With r2SCAN, we obtain for the (100) surface of alpha-MgH₂ (H-terminated, with Mg beneath) a surface relaxation Δz of the outer H atoms (relative to the slab center, outward positive) of 0.12 Å.
With r2SCAN+rVV10, we obtain for the (100) surface of Sn₂SiS₄ (No. 14) (Sn-terminated, with S beneath) a surface relaxation Δz of the outer Sn atoms (relative to the slab center, outward positive) of -0.15 Å.
Calculations on the (010) surface of Mg₂OSe (No. 59) (Mg₂OSe-terminated, with Mg₂OSe beneath) with r2SCAN yield a surface relaxation Δz of the outer Se atoms (relative to the slab center, outward positive) of 0.11 Å and a surface relaxation Δz of the outer O atoms (relative to the slab center, outward positive) of -0.03 Å.
Calculations on the (101̄0) surface of RhY₆Sb₂ (No. 189) (Y-terminated, with Sb beneath) with r2SCAN+rVV10 yield a surface relaxation Δz of the outer Y atoms (relative to the slab center, outward positive) of -0.21 Å.
Calculations on the (150) surface of InAsSe₃ (No. 36) (Se-terminated, with AsSe beneath) with r2SCAN+rVV10 yield a surface relaxation Δz of the outer Se atoms (relative to the slab center, outward positive) of -0.08 Å.
Calculations on the (100) surface of WTbC₂ (No. 62) (C-terminated, with C and TbW beneath) with r2SCAN yield a surface relaxation Δz of the outer C atoms (relative to the slab center, outward positive) of -1.74 Å.
With r2SCAN+rVV10, we obtain for the (011̄) surface of Fe₂Rb₄S₅ (No. 2) (Rb-terminated, with 2 Rb beneath) a surface relaxation Δz of the outer Rb atoms (relative to the slab center, outward positive) of -0.22 Å.
Calculations on the (110) surface of B2 AuSc (AuSc-terminated, with AuSc beneath) with r2SCAN yield a surface relaxation Δz of the outer Sc atoms (relative to the slab center, outward positive) of 0.05 Å and a surface relaxation Δz of the outer Au atoms (relative to the slab center, outward positive) of -0.19 Å.
With r2SCAN, we obtain for the (100) surface of Na₂KBN₂ (No. 139) (Na2KBN2-terminated, with Na2KBN2 beneath) a surface relaxation Δz of the outer B atoms (relative to the slab center, outward positive) of 0.03 Å and a surface relaxation Δz of the outer K atoms (relative to the slab center, outward positive) of -0.16 Å.
Calculations on the (001) surface of Al₄Pt₄Ba₃ (No. 63) (terminated by a half layer of Ba, with Pt beneath) with r2SCAN yield a surface relaxation Δz of the outer Ba atoms (relative to the slab center, outward positive) of -0.19 Å.
Calculations on the (010) surface of Al₁₃Os₄ (No. 12) (Al13Os4-terminated, with Al13Os4 beneath) with r2SCAN yield a surface relaxation Δz of the outer Os atoms (relative to the slab center, outward positive) of -0.09 Å.
Calculations on the (111̄) surface of RuSrO₃ (No. 11) (O-terminated, with O and Ru beneath) with r2SCAN yield a surface relaxation Δz of the outer O atoms (relative to the slab center, outward positive) of -0.25 Å.
Calculations on the (110) surface of V2O5 (Fdd2) (ending in O over O and V) with r2SCAN yield a surface relaxation Δz of the outer O atoms (relative to the slab center, outward positive) of -1.48 Å.
Calculations on the (101̄0) surface of VCaSrF₆ (No. 163) (terminated by VF₂ (out of CaVF₂), with 2 F, Ca (out of CaVF₂) and 2 F beneath) with r2SCAN+U yield a surface relaxation Δz of the outer F atoms (relative to the slab center, outward positive) of -0.09 Å and a surface relaxation Δz of the outer V atoms (relative to the slab center, outward positive) of -0.20 Å.
Calculations on the (311) surface of Ir₅Sc₂SiB₂ (No. 127) (terminated by a half layer of Ir, with B beneath) with r2SCAN yield a surface relaxation Δz of the outer Ir atoms (relative to the slab center, outward positive) of -0.41 Å.
With r2SCAN, we obtain for the (100) surface of In₄PdSr (No. 63) (In4PdSr-terminated, with In4PdSr beneath) a surface relaxation Δz of the outer Pd atoms (relative to the slab center, outward positive) of -0.14 Å and a surface relaxation Δz of the outer Sr atoms (relative to the slab center, outward positive) of 0.10 Å.
Calculations on the (100) surface of Sc₂CaO₄ (No. 62) (Ca-terminated, with O beneath) with r2SCAN yield a surface relaxation Δz of the outer Ca atoms (relative to the slab center, outward positive) of -0.29 Å.
With r2SCAN+rVV10, we obtain for the (110) surface of InTeCl (No. 14) (Cl-terminated, with TeCl beneath) a surface relaxation Δz of the outer Cl atoms (relative to the slab center, outward positive) of 0.13 Å.
With r2SCAN, we obtain for the (201) surface of HfZn₂O₄ (No. 12) (terminated by a half layer of O, with a half layer of Hf, a half layer of O and Zn beneath) a surface relaxation Δz of the outer O atoms (relative to the slab center, outward positive) of 0.04 Å.
Calculations on the (11-1) surface of SrLaI4 (C2/c) (ending in I over I) with r2SCAN+rVV10 yield a surface relaxation Δz of the outer I atoms (relative to the slab center, outward positive) of 0.01 Å.
With r2SCAN, we obtain for the (0001) surface of Sc2Al (P63/mmc) (ending in half a plane of Sc over ScAl) a surface relaxation Δz of the outer Sc atoms (relative to the slab center, outward positive) of -0.13 Å.
Calculations on the (001) surface of Bi₂La₄O (No. 139) (La-terminated, with Bi beneath) with r2SCAN+rVV10 yield a surface relaxation Δz of the outer La atoms (relative to the slab center, outward positive) of 0.02 Å.
With r2SCAN, we obtain for the (10-10) surface of 2H-AgGaO2 (P63/mmc) (ending in AgO2 over 2 Ga) a surface relaxation Δz of the outer Ag atoms (relative to the slab center, outward positive) of 0.04 Å and a surface relaxation Δz of the outer O atoms (relative to the slab center, outward positive) of -0.02 Å.
With r2SCAN, we obtain for the (210) surface of VIrSi (Pnma) (ending in Si over V) a surface relaxation Δz of the outer Si atoms (relative to the slab center, outward positive) of -0.05 Å.